Simulation summary

DFT (r2SCAN) run on MnZn6Al (P4/mmm) finished: nearest-neighbour Zn–Zn distance = 2.69 Å, minimum Mn–Zn interatomic distance = 2.71 Å, minimum Zn–Al interatomic distance = 2.73 Å
r²SCAN+rVV10 run on C13H14O3S (P-1) finished: minimum H–O interatomic distance = 1.01 Å, minimum C–H interatomic distance = 1.08 Å, minimum C–O interatomic distance = 1.23 Å, nearest-neighbour C–C distance = 1.37 Å, minimum C–S interatomic distance = 1.74 Å
r²SCAN+rVV10 run on Br5 Li1 Sc1 Tl1 (C2/c) finished: minimum Li–Br interatomic distance = 2.47 Å, minimum Sc–Br interatomic distance = 2.63 Å, minimum Tl–Br interatomic distance = 3.24 Å
r²SCAN+U+rVV10 run on Br4 In1 V1 (C2/m) finished: minimum V–Br interatomic distance = 2.61 Å, minimum In–Br interatomic distance = 2.92 Å
DFT (r2SCAN) run on Cl1 Li1 O4 (Pnma) finished: minimum Cl–O interatomic distance = 1.44 Å, minimum Li–O interatomic distance = 1.99 Å
r²SCAN+U run on Ag2 Cl6 Li1 Mn1 (P1) finished: minimum Li–Cl interatomic distance = 2.38 Å, minimum Mn–Cl interatomic distance = 2.43 Å, minimum Ag–Cl interatomic distance = 2.49 Å
DFT (r2SCAN) run on Y2Pt12Si7 (P-3) finished: minimum Pt–Si interatomic distance = 2.37 Å, minimum Y–Pt interatomic distance = 3.07 Å
DFT (r2SCAN) run on ordered Mo2Ga0.5Al0.5C (P-6m2) finished: minimum Mo–C interatomic distance = 2.11 Å, minimum Mo–Ga interatomic distance = 2.75 Å, minimum Mo–Al interatomic distance = 2.78 Å